Relaxed structures from a DFT study of interstitial H near the interface of pseudomorphic Al0.5Ga0.5N on GaN(0001)

They can include metastable forms and reference structures, such as a clean host or a free molecule. Learned potentials proposed many of the starting structures, and made any amorphous part.

A periodic cell (Al40Ga120HN160, charge -1), relaxed in HSE06:
321
Lattice="12.7344 0 0 0 11.0283 0 0 0 25.6158" pbc="T T T"
N 0.003 1.842 0.72
N 3.183 1.84 0.676
N 6.37 1.842 0.722
N 9.549 1.84 0.676
N 1.591 4.596 0.676
N 4.779 4.599 0.722
N 7.957 4.596 0.678
N 11.145 4.599 0.72
N 3.187 7.356 0.721
N 6.366 7.353 0.678
N 9.552 7.356 0.721
N 12.733 7.354 0.675
N 1.595 10.113 0.72
N 4.774 10.111 0.677
N 7.961 10.113 0.721
N 11.141 10.111 0.675
Ga 1.598 0.925 1.344
Ga 4.771 0.919 1.332
Ga 7.964 0.925 1.345
Ga 11.138 0.919 1.33
Ga 0.005 3.682 1.345
Ga 3.179 3.676 1.332
Ga 6.373 3.681 1.349
Ga 9.546 3.676 1.332
Ga 1.587 6.433 1.33
Ga 4.781 6.438 1.347
Ga 7.954 6.432 1.333
Ga 11.148 6.439 1.343
Ga 3.19 9.196 1.345
Ga 6.363 9.19 1.332
Ga 9.556 9.196 1.345
Ga 12.73 9.19 1.33
N 1.595 0.924 3.295
N 4.775 0.921 3.289
N 7.96 0.924 3.297
N 11.14 0.922 3.287
N 0.002 3.682 3.297
N 3.183 3.678 3.289
N 6.369 3.679 3.302
N 9.548 3.678 3.289
N 1.591 6.435 3.286
N 4.779 6.435 3.299
N 7.957 6.433 3.291
N 11.145 6.437 3.295
N 3.188 9.193 3.297
N 6.366 9.19 3.289
N 9.551 9.193 3.297
N 12.733 9.191 3.286
Ga -0.001 1.841 3.927
Ga 3.186 1.842 3.933
Ga 6.367 1.839 3.936
Ga 9.551 1.842 3.933
Ga 1.595 4.6 3.933
Ga 4.775 4.596 3.935
Ga 7.96 4.597 3.938
Ga 11.14 4.599 3.93
Ga 0.001 7.354 3.931
Ga 3.183 7.352 3.929
Ga 6.369 7.355 3.936
Ga 9.55 7.352 3.929
Ga 1.592 10.111 3.926
Ga 4.778 10.114 3.933
Ga 7.957 10.113 3.929
Ga 11.143 10.112 3.929
N 0 1.845 5.878
N 3.187 1.842 5.884
N 6.367 1.839 5.892
N 9.549 1.842 5.884
N 1.597 4.602 5.885
N 4.776 4.595 5.891
N 7.96 4.595 5.892
N 11.138 4.601 5.883
N 9.55 7.35 5.882
N 0.001 7.353 5.881
N 3.185 7.35 5.882
N 6.368 7.353 5.89
N 1.595 10.111 5.877
N 4.78 10.115 5.884
N 7.955 10.115 5.882
N 11.141 10.111 5.879
Ga 1.593 0.923 6.519
Ga 4.774 0.923 6.534
Ga 7.962 0.922 6.534
Ga 11.143 0.923 6.519
Ga 0 3.687 6.517
Ga 3.182 3.676 6.534
Ga 6.367 3.676 6.533
Ga 9.553 3.676 6.534
Ga 1.591 6.439 6.531
Ga 4.775 6.433 6.53
Ga 7.96 6.433 6.53
Ga 11.144 6.439 6.531
Ga 0.001 9.192 6.518
Ga 3.189 9.19 6.515
Ga 6.368 9.193 6.528
Ga 9.545 9.19 6.515
N 1.591 0.923 8.463
N 4.771 0.923 8.488
N 7.964 0.922 8.49
N 11.144 0.923 8.461
N 0 3.701 8.461
N 3.18 3.675 8.488
N 6.367 3.674 8.488
N 9.555 3.675 8.488
N 1.59 6.446 8.484
N 4.777 6.428 8.485
N 7.958 6.428 8.483
N 11.145 6.445 8.486
N 0 9.196 8.46
N 3.2 9.184 8.459
N 6.367 9.189 8.48
N 9.534 9.183 8.459
Ga 3.168 1.833 9.144
Ga 6.366 1.834 9.13
Ga 9.569 1.833 9.144
Ga -0.001 1.858 9.096
Ga 1.591 4.607 9.123
Ga 4.772 4.589 9.128
Ga 7.963 4.59 9.125
Ga 11.144 4.606 9.125
Ga 0.001 7.377 9.143
Ga 3.185 7.355 9.122
Ga 6.369 7.351 9.121
Ga 9.548 7.355 9.122
Ga 1.603 10.105 9.095
Ga 4.777 10.11 9.119
Ga 7.958 10.109 9.122
Ga 11.131 10.106 9.091
N 12.732 1.927 11.013
N 1.661 10.071 11.011
N 11.072 10.073 11.005
N 3.153 1.823 11.095
N 6.365 1.83 11.088
N 9.587 1.823 11.095
N 1.601 4.626 11.077
N 4.772 4.582 11.086
N 7.963 4.585 11.08
N 11.134 4.623 11.082
N 3.196 7.342 11.079
N 6.37 7.347 11.077
N 9.534 7.342 11.08
N 0.002 7.402 11.094
N 4.792 10.111 11.074
N 7.942 10.108 11.079
Ga 1.489 0.864 11.743
Ga 4.753 0.92 11.719
Ga 7.981 0.922 11.708
Ga 0.002 3.707 11.694
Ga 3.166 3.66 11.719
Ga 6.369 3.668 11.71
Ga 9.564 3.66 11.719
Ga 4.777 6.423 11.708
Ga 7.957 6.421 11.719
Ga 1.581 6.462 11.72
Ga 11.154 6.464 11.709
Ga 3.202 9.185 11.694
Ga 6.365 9.189 11.719
Ga 9.536 9.185 11.694
Ga 11.246 0.86 11.753
Ga 12.731 9.317 11.753
H 12.733 0.003 12.395
N 4.752 0.905 13.693
N 7.983 0.94 13.669
N 1.663 0.962 13.723
N 0.031 3.693 13.661
N 3.162 3.666 13.694
N 6.398 3.698 13.669
N 9.513 3.667 13.693
N 1.566 6.41 13.694
N 7.927 6.421 13.69
N 11.17 6.445 13.671
N 4.808 6.456 13.666
N 3.213 9.211 13.66
N 6.337 9.176 13.691
N 9.584 9.212 13.66
N 11.07 0.928 13.751
N 12.704 9.127 13.751
Ga 0.001 1.829 14.279
Al 3.202 1.85 14.283
Ga 6.37 1.84 14.279
Al 9.532 1.851 14.283
Al 1.592 4.59 14.264
Ga 4.779 4.603 14.279
Al 7.957 4.601 14.267
Ga 11.144 4.591 14.276
Al 0 7.332 14.283
Ga 3.182 7.36 14.276
Al 6.366 7.357 14.265
Ga 9.558 7.359 14.277
Ga 1.582 10.118 14.28
Al 4.771 10.112 14.265
Ga 7.966 10.115 14.277
Al 11.151 10.117 14.272
N 3.165 1.829 16.185
N 9.505 1.83 16.186
N 6.396 1.859 16.245
N 1.562 4.575 16.169
N 4.807 4.618 16.244
N 7.925 4.583 16.169
N 11.17 4.611 16.244
N 6.335 7.338 16.166
N 12.703 7.319 16.186
N 3.213 7.371 16.243
N 9.58 7.371 16.243
N 4.743 10.093 16.167
N 7.988 10.129 16.243
N 11.107 10.091 16.178
N 0.029 1.859 16.252
N 1.623 10.126 16.252
Al 1.6 0.926 16.795
Ga 4.77 0.916 16.81
Al 7.96 0.925 16.807
Ga 11.13 0.919 16.798
Al 0.005 3.679 16.801
Ga 3.178 3.677 16.81
Al 6.372 3.683 16.801
Ga 9.539 3.677 16.809
Ga 1.586 6.425 16.808
Al 4.781 6.441 16.8
Ga 7.95 6.433 16.803
Al 11.146 6.433 16.805
Al 3.188 9.196 16.801
Ga 6.358 9.189 16.802
Al 9.556 9.196 16.802
Ga 12.726 9.182 16.797
N 1.628 0.942 18.698
N 7.99 0.94 18.704
N 0.035 3.7 18.701
N 6.402 3.699 18.7
N 4.811 6.456 18.699
N 11.174 6.454 18.703
N 3.22 9.211 18.701
N 9.583 9.211 18.701
N 4.746 0.902 18.773
N 11.11 0.904 18.768
N 3.154 3.663 18.773
N 9.518 3.663 18.773
N 1.563 6.416 18.772
N 7.926 6.418 18.768
N 6.336 9.174 18.768
N 12.703 9.173 18.768
Ga 0.008 1.844 19.327
Al 3.179 1.837 19.33
Ga 6.375 1.846 19.335
Al 9.545 1.837 19.33
Al 1.587 4.594 19.334
Ga 4.785 4.604 19.333
Al 7.953 4.596 19.333
Ga 11.151 4.602 19.334
Ga 3.193 7.36 19.333
Al 6.362 7.352 19.332
Ga 9.558 7.359 19.333
Al 12.729 7.351 19.329
Ga 1.599 10.117 19.327
Al 4.771 10.108 19.333
Ga 7.967 10.115 19.333
Al 11.138 10.109 19.328
N 3.15 1.821 21.227
N 9.516 1.821 21.227
N 1.557 4.577 21.229
N 7.924 4.578 21.228
N 6.333 7.335 21.227
N 12.7 7.334 21.226
N 4.741 10.091 21.228
N 11.108 10.091 21.225
N 0.031 1.858 21.295
N 6.398 1.859 21.299
N 4.807 4.616 21.297
N 11.173 4.615 21.298
N 3.215 7.372 21.297
N 9.581 7.372 21.297
N 1.623 10.129 21.294
N 7.989 10.129 21.298
Al 1.597 0.924 21.86
Ga 4.766 0.916 21.861
Al 7.965 0.925 21.863
Ga 11.133 0.916 21.858
Al 0.005 3.681 21.862
Ga 3.175 3.673 21.861
Al 6.373 3.682 21.864
Ga 9.541 3.673 21.861
Ga 1.582 6.43 21.86
Al 4.781 6.439 21.863
Ga 7.949 6.43 21.862
Al 11.148 6.439 21.862
Al 3.189 9.196 21.862
Ga 6.358 9.187 21.862
Al 9.557 9.196 21.862
Ga 12.725 9.187 21.858
N 1.628 0.942 23.757
N 4.742 0.902 23.82
N 7.995 0.942 23.759
N 11.109 0.902 23.819
N 0.036 3.699 23.758
N 3.151 3.659 23.82
N 6.403 3.699 23.759
N 9.517 3.659 23.82
N 1.559 6.416 23.82
N 7.925 6.416 23.821
N 4.812 6.456 23.759
N 11.178 6.456 23.758
N 3.22 9.213 23.758
N 6.334 9.173 23.821
N 9.586 9.213 23.758
N 12.701 9.174 23.819
Ga 0.006 1.844 24.385
Al 3.181 1.839 24.394
Ga 6.373 1.844 24.387
Al 9.548 1.839 24.394
Al 1.589 4.596 24.394
Ga 4.782 4.601 24.387
Al 7.956 4.596 24.396
Ga 11.148 4.601 24.385
Ga 3.19 7.358 24.386
Al 6.364 7.353 24.396
Ga 9.557 7.358 24.386
Al 12.732 7.353 24.393
Ga 1.598 10.115 24.385
Al 4.772 10.11 24.395
Ga 7.965 10.115 24.386
Al 11.14 10.11 24.393

A periodic cell (Al80Ga240HN320, charge +1), relaxed in HSE06:
641
Lattice="12.7344 11.0283 0 -12.7344 11.0283 0 0 0 25.6158" pbc="T T T"
N 0.001 1.84 0.732
N -4.778 4.595 0.684
N -1.59 4.597 0.731
N 1.589 4.595 0.684
N 4.778 4.597 0.726
N -6.37 7.352 0.681
N -3.183 7.355 0.726
N -0.002 7.353 0.681
N 3.186 7.354 0.726
N 6.364 7.351 0.681
N -11.141 10.111 0.731
N -7.96 10.109 0.681
N -4.774 10.111 0.725
N -1.594 10.109 0.68
N 1.593 10.111 0.725
N 4.772 10.108 0.681
N 7.96 10.111 0.731
N 11.14 10.109 0.687
N -9.553 12.865 0.684
N -6.365 12.868 0.725
N -3.186 12.865 0.68
N 0.001 12.867 0.725
N 3.18 12.866 0.681
N 6.368 12.868 0.729
N 9.549 12.865 0.687
N -4.777 15.622 0.681
N -1.59 15.623 0.725
N 1.589 15.622 0.681
N 4.776 15.625 0.726
N -3.182 18.382 0.729
N -0.002 18.379 0.684
N 3.185 18.381 0.726
Ga -3.19 3.674 1.334
Ga 0.006 3.68 1.348
Ga 3.18 3.675 1.33
Ga -4.781 6.433 1.331
Ga -1.587 6.44 1.344
Ga 1.586 6.433 1.331
Ga 4.779 6.436 1.345
Ga -9.544 9.192 1.344
Ga -6.371 9.188 1.332
Ga -3.179 9.195 1.345
Ga -0.006 9.19 1.332
Ga 3.187 9.194 1.345
Ga 6.359 9.187 1.331
Ga 9.556 9.192 1.348
Ga -7.962 11.944 1.331
Ga -1.597 11.945 1.332
Ga 4.768 11.944 1.331
Ga 11.137 11.945 1.337
Ga -11.137 11.951 1.348
Ga -4.77 11.951 1.345
Ga 1.595 11.951 1.345
Ga 7.963 11.951 1.348
Ga -6.362 14.707 1.345
Ga -3.189 14.701 1.332
Ga 0.004 14.706 1.345
Ga 3.177 14.702 1.332
Ga 6.37 14.709 1.344
Ga -4.782 17.457 1.331
Ga -1.587 17.462 1.344
Ga 1.588 17.457 1.331
Ga 4.78 17.465 1.345
Ga -0.006 20.215 1.334
N -3.187 3.675 3.3
N 0.003 3.677 3.308
N 3.184 3.677 3.292
N -4.778 6.435 3.293
N -1.591 6.439 3.3
N 1.589 6.435 3.293
N 4.776 6.435 3.302
N -9.546 9.19 3.3
N -6.368 9.19 3.294
N -3.182 9.193 3.302
N -0.003 9.191 3.294
N 3.184 9.192 3.302
N 6.362 9.188 3.292
N 9.554 9.191 3.308
N -7.959 11.946 3.293
N -4.773 11.949 3.302
N -1.594 11.947 3.294
N 1.592 11.949 3.302
N 4.771 11.946 3.293
N 11.14 11.947 3.305
N -11.142 11.951 3.308
N 7.961 11.951 3.308
N -6.365 14.705 3.302
N -3.186 14.703 3.294
N 0.001 14.705 3.302
N 3.181 14.703 3.294
N 6.366 14.707 3.3
N -4.779 17.459 3.293
N -1.59 17.459 3.3
N 1.591 17.459 3.293
N 4.777 17.463 3.302
N -0.004 20.217 3.3
Ga -0.001 1.838 3.931
Ga -4.78 4.6 3.925
Ga -1.593 4.602 3.918
Ga 1.598 4.601 3.924
Ga 4.776 4.596 3.927
Ga -6.367 7.355 3.93
Ga -3.186 7.355 3.926
Ga 0.001 7.356 3.93
Ga 3.183 7.354 3.927
Ga 6.367 7.352 3.93
Ga -11.139 10.106 3.918
Ga -7.956 10.11 3.929
Ga -4.776 10.11 3.928
Ga -1.591 10.111 3.931
Ga 1.59 10.11 3.928
Ga 4.774 10.11 3.93
Ga 7.952 10.106 3.918
Ga 11.143 10.11 3.935
Ga -9.544 12.87 3.924
Ga -6.366 12.866 3.927
Ga -3.183 12.867 3.931
Ga -0.002 12.865 3.928
Ga 3.182 12.867 3.93
Ga 6.36 12.869 3.921
Ga 9.551 12.868 3.935
Ga -4.775 15.622 3.93
Ga -1.593 15.62 3.927
Ga 1.592 15.622 3.93
Ga 4.772 15.624 3.927
Ga -3.185 18.373 3.921
Ga 0.001 18.374 3.925
Ga 3.183 18.379 3.926
N -0.003 1.838 5.91
N -4.783 4.601 5.884
N -1.593 4.605 5.878
N 1.599 4.601 5.883
N 4.777 4.596 5.888
N -6.369 7.355 5.89
N -3.186 7.355 5.888
N 0.001 7.355 5.89
N 3.185 7.355 5.888
N 6.367 7.351 5.89
N -11.136 10.105 5.878
N -7.958 10.11 5.889
N -4.776 10.11 5.889
N -1.592 10.11 5.891
N 1.591 10.11 5.889
N 4.774 10.111 5.89
N 7.951 10.105 5.879
N 11.142 10.112 5.912
N -9.543 12.871 5.883
N -6.365 12.867 5.888
N -3.183 12.866 5.891
N -0.002 12.866 5.889
N 3.181 12.867 5.89
N 6.358 12.87 5.882
N 9.552 12.866 5.912
N -4.775 15.621 5.89
N -1.593 15.621 5.889
N 1.591 15.621 5.89
N 4.772 15.624 5.889
N -3.185 18.372 5.882
N 0 18.372 5.884
N 3.183 18.379 5.888
Ga -3.187 3.698 6.496
Ga 0.002 3.698 6.495
Ga 3.187 3.679 6.518
Ga -4.778 6.44 6.519
Ga -1.593 6.443 6.518
Ga 1.594 6.44 6.519
Ga 4.774 6.433 6.521
Ga -9.544 9.186 6.518
Ga -6.366 9.192 6.521
Ga -3.185 9.194 6.522
Ga -0.001 9.194 6.522
Ga 3.181 9.192 6.521
Ga 6.36 9.187 6.519
Ga 9.534 9.177 6.497
Ga -11.124 11.94 6.495
Ga -7.953 11.948 6.519
Ga -4.774 11.948 6.522
Ga -1.592 11.948 6.522
Ga 1.589 11.948 6.522
Ga 4.769 11.948 6.519
Ga 7.939 11.94 6.496
Ga 11.142 11.948 6.527
Ga -6.367 14.703 6.521
Ga -3.184 14.703 6.522
Ga -0.001 14.702 6.522
Ga 3.182 14.703 6.521
Ga 6.362 14.707 6.518
Ga -4.779 17.456 6.519
Ga -1.593 17.456 6.519
Ga 1.594 17.456 6.519
Ga 4.775 17.461 6.521
Ga 0.016 20.205 6.497
N -3.19 3.709 8.455
N 0.005 3.71 8.456
N 3.183 3.677 8.479
N -4.778 6.442 8.479
N -1.593 6.439 8.481
N 1.593 6.442 8.479
N 4.773 6.433 8.483
N -9.547 9.188 8.481
N -6.367 9.193 8.48
N -3.184 9.193 8.483
N -0.001 9.193 8.481
N 3.182 9.193 8.483
N 6.362 9.188 8.479
N 9.525 9.169 8.458
N -11.112 11.936 8.456
N -7.951 11.946 8.478
N -4.774 11.947 8.483
N -1.592 11.948 8.481
N 1.588 11.947 8.483
N 4.767 11.946 8.479
N 7.927 11.937 8.457
N -6.369 14.702 8.483
N -3.184 14.704 8.481
N -0.001 14.704 8.483
N 3.184 14.703 8.481
N 6.366 14.705 8.482
N -4.781 17.455 8.479
N -1.593 17.461 8.482
N 1.597 17.455 8.479
N 4.776 17.461 8.483
N 0.024 20.197 8.455
N 11.142 11.948 8.576
Ga 0.088 1.89 9.02
Ga 11.143 10.008 9.021
Ga 9.463 12.918 9.021
Ga -4.788 4.614 9.112
Ga -1.594 4.608 9.109
Ga 1.605 4.615 9.111
Ga 4.777 4.596 9.116
Ga 6.365 7.35 9.113
Ga -6.369 7.358 9.114
Ga -3.186 7.358 9.116
Ga 0.001 7.359 9.113
Ga 3.184 7.357 9.116
Ga -11.134 10.102 9.109
Ga -7.955 10.11 9.113
Ga -4.776 10.11 9.117
Ga -1.592 10.112 9.114
Ga 1.588 10.11 9.117
Ga 4.771 10.11 9.113
Ga 7.947 10.103 9.11
Ga -9.528 12.87 9.111
Ga -6.363 12.865 9.117
Ga -3.182 12.866 9.114
Ga -0.003 12.865 9.117
Ga 3.178 12.866 9.114
Ga 6.344 12.868 9.115
Ga -4.777 15.618 9.114
Ga -1.594 15.618 9.116
Ga 1.593 15.618 9.114
Ga 4.77 15.624 9.116
Ga -3.194 18.36 9.115
Ga 0.009 18.361 9.112
Ga 3.184 18.377 9.116
N 0.036 1.86 11.012
N 11.144 10.07 11.011
Ga 11.144 11.949 10.952
N 9.517 12.889 11.011
N -4.772 4.596 11.071
N -1.595 4.589 11.071
N 1.592 4.597 11.07
N 4.772 4.594 11.077
N -3.187 7.35 11.077
N -6.367 7.354 11.072
N 0.001 7.352 11.071
N 3.181 7.351 11.077
N 6.37 7.355 11.071
N -11.15 10.11 11.071
N -7.96 10.111 11.071
N -4.779 10.108 11.077
N -1.591 10.11 11.072
N 1.589 10.108 11.078
N 4.778 10.111 11.072
N 7.96 10.111 11.072
N -9.551 12.867 11.07
N -6.37 12.865 11.077
N -3.182 12.868 11.072
N -0.004 12.865 11.078
N 3.185 12.867 11.072
N 6.366 12.864 11.077
N -4.774 15.625 11.072
N -1.595 15.623 11.077
N 1.593 15.625 11.072
N 4.772 15.622 11.077
N -3.187 18.382 11.077
N 0.001 18.384 11.071
N 3.179 18.38 11.077
Ga -3.185 3.684 11.716
Ga 0 3.688 11.703
Ga 3.182 3.676 11.716
Ga -4.78 6.436 11.716
Ga -1.591 6.438 11.704
Ga 1.59 6.436 11.716
Ga 4.776 6.435 11.705
Ga -9.547 9.19 11.704
Ga -6.37 9.19 11.716
Ga -3.183 9.193 11.705
Ga -0.004 9.19 11.716
Ga 3.184 9.192 11.705
Ga 6.361 9.188 11.716
Ga 9.544 9.189 11.706
Ga -11.134 11.943 11.703
Ga -7.958 11.946 11.716
Ga -4.773 11.948 11.705
Ga -1.595 11.946 11.716
Ga 1.591 11.948 11.705
Ga 4.769 11.946 11.716
Ga 7.954 11.943 11.706
Ga -6.366 14.705 11.705
Ga -3.187 14.702 11.716
Ga 0.001 14.704 11.705
Ga 3.18 14.702 11.716
Ga 6.366 14.707 11.706
Ga -4.78 17.458 11.716
Ga -1.591 17.46 11.706
Ga 1.59 17.457 11.716
Ga 4.776 17.463 11.705
Ga 0.005 20.214 11.716
H 11.133 11.941 12.907
N -3.215 3.653 13.683
N 0.029 3.688 13.656
N 3.151 3.658 13.683
N -4.806 6.416 13.682
N -1.562 6.446 13.658
N 1.56 6.416 13.682
N 4.806 6.452 13.659
N -9.526 9.211 13.659
N -6.4 9.173 13.682
N -3.154 9.207 13.659
N -0.031 9.172 13.682
N 3.215 9.208 13.659
N 6.341 9.176 13.683
N 9.587 9.212 13.659
N -7.991 11.93 13.682
N -1.623 11.93 13.683
N 4.745 11.93 13.683
N -11.118 11.968 13.657
N -4.746 11.965 13.659
N 1.622 11.965 13.659
N 7.995 11.969 13.659
N -6.338 14.722 13.659
N -3.215 14.688 13.683
N 0.03 14.723 13.659
N 3.153 14.687 13.683
N 6.398 14.722 13.66
N -4.807 17.445 13.683
N 1.561 17.445 13.683
N -1.562 17.481 13.66
N 4.805 17.48 13.659
N -0.037 20.204 13.683
N 11.112 11.93 13.914
Ga 0.055 1.871 14.342
Al -4.782 4.601 14.268
Ga -1.59 4.598 14.288
Al 1.594 4.6 14.268
Ga 4.778 4.598 14.28
Al -6.37 7.353 14.266
Ga -3.182 7.355 14.28
Al -0.002 7.352 14.267
Ga 3.186 7.355 14.28
Al 6.365 7.352 14.267
Ga -11.14 10.11 14.288
Al -7.961 10.109 14.267
Ga -4.774 10.111 14.279
Al -1.594 10.109 14.266
Ga 1.593 10.111 14.279
Al 4.773 10.109 14.267
Ga 7.96 10.111 14.288
Al 11.141 10.051 14.332
Al -9.546 12.867 14.268
Ga -6.364 12.868 14.28
Al -3.185 12.865 14.266
Ga 0.001 12.867 14.279
Al 3.18 12.866 14.266
Ga 6.361 12.869 14.282
Al 9.499 12.895 14.332
Al -4.778 15.621 14.266
Ga -1.59 15.623 14.28
Al 1.59 15.621 14.266
Ga 4.775 15.626 14.28
Ga -3.185 18.375 14.282
Al 0 18.373 14.268
Ga 3.186 18.382 14.281
N -4.808 4.577 16.163
N -1.564 4.609 16.242
N 1.556 4.576 16.162
N 4.802 4.611 16.237
N -6.401 7.334 16.161
N -0.034 7.333 16.161
N 6.334 7.334 16.162
N -3.156 7.368 16.237
N 3.211 7.369 16.236
N -11.117 10.127 16.242
N -7.994 10.091 16.162
N -4.748 10.126 16.236
N -1.625 10.09 16.161
N 1.62 10.126 16.236
N 4.743 10.091 16.162
N 7.989 10.127 16.244
N 11.109 10.079 16.204
N -9.586 12.846 16.162
N -3.217 12.848 16.161
N 3.15 12.848 16.161
N -6.34 12.883 16.236
N 0.028 12.883 16.236
N 6.395 12.882 16.239
N 9.508 12.853 16.204
N -4.809 15.605 16.161
N -1.564 15.641 16.237
N 1.559 15.605 16.161
N 4.804 15.64 16.237
N -3.157 18.398 16.239
N -0.033 18.363 16.163
N 3.211 18.398 16.237
N 0.036 1.859 16.275
Ga -3.197 3.683 16.83
Al 0.007 3.688 16.825
Ga 3.174 3.671 16.81
Ga -4.787 6.431 16.809
Al -1.587 6.439 16.806
Ga 1.582 6.43 16.809
Al 4.779 6.436 16.803
Al -9.544 9.193 16.806
Ga -6.377 9.186 16.807
Al -3.179 9.194 16.802
Ga -0.01 9.186 16.807
Al 3.187 9.194 16.803
Ga 6.355 9.184 16.811
Al 9.548 9.186 16.826
Al -11.129 11.948 16.825
Ga -7.967 11.942 16.809
Ga -1.602 11.942 16.806
Ga 4.762 11.942 16.809
Al 7.954 11.948 16.826
Ga 11.131 11.942 16.836
Al -4.771 11.95 16.802
Al 1.595 11.95 16.802
Al -6.363 14.707 16.803
Ga -3.194 14.699 16.807
Al 0.004 14.707 16.802
Ga 3.173 14.699 16.808
Al 6.371 14.708 16.806
Ga -4.787 17.454 16.81
Al -1.587 17.464 16.806
Ga 1.583 17.454 16.809
Al 4.78 17.465 16.803
Ga -0.002 20.205 16.83
N 0.033 3.699 18.711
N -1.559 6.453 18.698
N 4.809 6.453 18.697
N -9.518 9.21 18.699
N -3.151 9.21 18.696
N 3.217 9.21 18.696
N 9.58 9.208 18.713
N -11.107 11.965 18.711
N -4.742 11.967 18.695
N 1.625 11.967 18.695
N 7.989 11.965 18.713
N -6.334 14.724 18.696
N 0.033 14.724 18.696
N 6.401 14.724 18.699
N -1.558 17.482 18.699
N 4.809 17.481 18.697
N -3.216 3.662 18.78
N 3.15 3.658 18.767
N -4.808 6.415 18.767
N 1.56 6.415 18.766
N -6.4 9.173 18.765
N -0.032 9.172 18.765
N 6.334 9.172 18.768
N -7.991 11.929 18.766
N -1.624 11.929 18.764
N 4.743 11.929 18.767
N 11.11 11.929 18.784
N -3.216 14.687 18.765
N 3.151 14.686 18.765
N -4.808 17.443 18.767
N 1.559 17.443 18.767
N -0.029 20.199 18.78
Ga 0.01 1.845 19.349
Al -4.785 4.595 19.343
Ga -1.584 4.605 19.349
Al 1.588 4.595 19.343
Ga 4.784 4.6 19.337
Al 6.36 7.348 19.337
Al -6.374 7.35 19.336
Ga -3.177 7.359 19.338
Al -0.006 7.35 19.337
Ga 3.192 7.358 19.337
Ga -11.131 10.112 19.349
Al -7.965 10.106 19.337
Ga -4.768 10.115 19.336
Al -1.598 10.107 19.334
Ga 1.599 10.115 19.336
Al 4.768 10.106 19.337
Ga 7.962 10.112 19.35
Al 11.136 10.103 19.348
Al -9.554 12.864 19.343
Ga -6.359 12.871 19.337
Al -3.19 12.863 19.334
Ga 0.007 12.871 19.335
Al 3.176 12.863 19.336
Ga 6.37 12.873 19.344
Al 9.541 12.864 19.348
Al -4.782 15.619 19.336
Ga -1.584 15.627 19.337
Al 1.585 15.619 19.336
Ga 4.782 15.629 19.337
Ga -3.177 18.381 19.344
Al -0.006 18.374 19.343
Ga 3.192 18.385 19.338
N -4.812 4.576 21.233
N 1.557 4.576 21.233
N -6.403 7.333 21.227
N -0.036 7.332 21.228
N 6.332 7.332 21.229
N -7.995 10.09 21.229
N -1.627 10.09 21.226
N 4.74 10.089 21.229
N 11.107 10.089 21.237
N -9.585 12.847 21.233
N -3.219 12.846 21.226
N 3.148 12.846 21.227
N 9.515 12.847 21.237
N -4.811 15.603 21.227
N 1.556 15.603 21.227
N -0.036 18.359 21.233
N 0.03 1.856 21.306
N -1.562 4.614 21.305
N 4.805 4.613 21.297
N -3.154 7.37 21.298
N 3.213 7.37 21.297
N -11.112 10.127 21.306
N -4.746 10.127 21.296
N 1.621 10.127 21.296
N 7.987 10.127 21.306
N -6.337 12.884 21.296
N 0.03 12.884 21.295
N 6.396 12.885 21.302
N -1.562 15.641 21.297
N 4.805 15.641 21.297
N -3.154 18.397 21.302
N 3.213 18.398 21.298
Ga -3.195 3.672 21.872
Al 0.005 3.681 21.873
Ga 3.174 3.671 21.869
Ga -4.786 6.429 21.867
Al -1.587 6.439 21.87
Ga 1.581 6.429 21.867
Al 4.78 6.437 21.867
Al -9.545 9.193 21.871
Ga -6.377 9.185 21.865
Al -3.179 9.195 21.866
Ga -0.011 9.186 21.865
Al 3.188 9.194 21.867
Ga 6.355 9.184 21.869
Al 9.555 9.192 21.873
Ga -7.968 11.942 21.867
Ga -1.602 11.942 21.864
Ga 4.763 11.942 21.867
Ga 11.132 11.942 21.873
Al -11.136 11.951 21.873
Al -4.77 11.951 21.866
Al 1.596 11.951 21.866
Al 7.962 11.951 21.873
Al -6.362 14.707 21.866
Ga -3.194 14.698 21.865
Al 0.005 14.707 21.866
Ga 3.173 14.699 21.865
Al 6.37 14.709 21.871
Ga -4.787 17.454 21.868
Al -1.587 17.463 21.871
Ga 1.582 17.455 21.867
Al 4.78 17.465 21.867
Ga -0.01 20.211 21.872
N -3.218 3.657 23.829
N 0.035 3.697 23.767
N 3.15 3.657 23.827
N -4.81 6.415 23.825
N 1.558 6.415 23.825
N -1.557 6.455 23.765
N 4.81 6.454 23.761
N -9.516 9.211 23.765
N -6.401 9.171 23.823
N -3.149 9.212 23.761
N -0.034 9.172 23.823
N 3.218 9.211 23.761
N 6.332 9.171 23.827
N 9.585 9.211 23.768
N -7.993 11.928 23.825
N -1.626 11.928 23.822
N 4.741 11.928 23.825
N 11.108 11.928 23.831
N -11.108 11.968 23.767
N -4.74 11.968 23.76
N 1.626 11.968 23.76
N 7.993 11.968 23.768
N -6.332 14.725 23.761
N -3.218 14.685 23.823
N 0.035 14.725 23.761
N 3.149 14.685 23.823
N 6.402 14.725 23.765
N -4.81 17.442 23.825
N 1.558 17.442 23.825
N -1.557 17.482 23.765
N 4.81 17.482 23.761
N -0.034 20.199 23.83
Ga 0.005 1.842 24.394
Al -4.78 4.595 24.4
Ga -1.587 4.6 24.393
Al 1.588 4.595 24.4
Ga 4.782 4.599 24.389
Al 6.363 7.35 24.399
Al -6.371 7.351 24.398
Ga -3.179 7.358 24.389
Al -0.004 7.352 24.398
Ga 3.189 7.356 24.389
Ga -11.137 10.112 24.393
Al -7.962 10.108 24.398
Ga -4.77 10.113 24.388
Al -1.596 10.108 24.397
Ga 1.596 10.113 24.389
Al 4.77 10.108 24.398
Ga 7.963 10.113 24.393
Al 11.139 10.107 24.403
Al -9.554 12.865 24.4
Ga -6.361 12.87 24.389
Al -3.187 12.864 24.397
Ga 0.005 12.869 24.388
Al 3.178 12.865 24.398
Ga 6.371 12.87 24.391
Al 9.547 12.865 24.403
Al -4.779 15.621 24.398
Ga -1.587 15.625 24.389
Al 1.587 15.621 24.398
Ga 4.779 15.627 24.389
Ga -3.179 18.383 24.391
Al -0.004 18.378 24.4
Ga 3.189 18.383 24.39
